First-principles data

Crystal; Case; Method; Remark; Heat of solution from its element [eV]; Heat of solution at saturation [eV]; Change of volume [Å³ per solute atom]; Solute moment [μB]
face-centered cubic palladium; dilute solid solution of vanadium; r2SCAN; it replaces Pd; -1.56; 0.03; -2.7; -1.5